Computed values

[PBE] SrPbTi2O6 in P4/mmm, No. 123, -1% biaxial strain in the (001) plane: strain energy Es = 2.591 meV atom⁻¹, avg. in-plane stress (+ = tension) = -3.430 GPa